DFT results

Crystal; Symmetry; Functional; Result
C12H28N12O2; P-1, triclinic; r2SCAN+rVV10 shifted to the HSE06 gap; "refractive index extrapolated to infinite wavelength 1.68; high-frequency dielectric constant 2.82; n at 589 nm 1.72; long-wavelength birefringence 0.320; Δn at 589 nm 0.398; Vd 19"
Tc2RbF11; Ibam, orthorhombic; r2SCAN; "density of states effective mass for electrons 25 m0; effective conduction band density of states (300 K) 3.1e+21 cm^-3; energy of the next same-spin conduction band above the lowest conduction band 0.00 eV; mdh* 31 m0; NV (300 K) 4.3e+21 cm^-3; VB1–VB2 splitting in the spin channel of the VBM 0.00 eV"
Ba2SrPbSe4; P2/m; HSE06; calculated VBM–CBM gap 2.83 eV
FeNi2Pd6; Fmmm; r2SCAN; cell volume per atom 13.8 Å3/atom
C9H11ClN2O; P-1, triclinic; r2SCAN+rVV10; B0 14 GPa
CaTiWP3O12; Cc, monoclinic; r2SCAN+U; "3d-projected electron count per Ti site in the occupied bands 2.1; normalized first moment of the occupied Ti 3d projected density of states about the VBM -3.49 eV; 5d-projected electron count per W site in the occupied bands 3.5; normalized first moment of the occupied W 5d projected density of states about the VBM -5.06 eV; 3p-projected electron count per P site in the occupied bands 1.0; normalized first moment of the occupied P 3p projected density of states about the VBM -7.75 eV"
C34H20CaO8; P-1, triclinic; HSE06; calculated VBM–CBM gap 3.35 eV
CuAcO3; Pm-3m, cubic; r2SCAN; "3d-projected electron count per Cu site in the occupied bands 8.9; band center ε_3d − EF of occupied Cu states -3.68 eV; 6d-projected electron count per Ac site in the occupied bands 1.0; band center ε_6d − EF of occupied Ac states -3.05 eV; 5f-projected electron count per Ac site in the occupied bands 0.4; band center ε_5f − EF of occupied Ac states -2.81 eV"
Al3Pt7; C2/m, monoclinic; r2SCAN; "CIE L* 80; CIE 1976 a* coordinate -1; CIELAB b* (+ yellow, − blue) 0.00; chroma in the CIE L*a*b* colour space 1"
Sn4Pd3RhCa2; P-4m2, tetragonal; r2SCAN; "Ca-3d N(EF) per eV per Ca atom 0.36; Rh-4d N(EF) per eV per Rh atom 0.90; Pd-4d N(EF) per eV per Pd atom 0.27; Sn-5s N(EF) per eV per Sn atom 0.047; Sn-5p N(EF) per eV per Sn atom 0.49"
MgHf2O5; Cmcm; r2SCAN; enthalpy of formation -3.55 eV per atom
MnCuNa2F8; Cmmm, orthorhombic; r2SCAN+U; net magnetization 0.00 μB/atom
Hf2Co6B; Fm-3m; r2SCAN; cell volume per atom 11.7 Å3/atom
SnRbCsSe2S; C2/m, monoclinic; r2SCAN+rVV10; E(VB) − E(VB−1) 0.01 eV
Sr5As4; Cmce, orthorhombic; r2SCAN+rVV10; "modulus of elasticity in shear 26.0 GPa; elastic modulus 65.1 GPa; Poisson ratio 0.25; theoretical density 4.61 g/cm3; bulk modulus 43.5 GPa; universal anisotropic index 0.51"
CeCoP2O8; C2/m, monoclinic; r2SCAN+U; net magnetization 0.00 μB/atom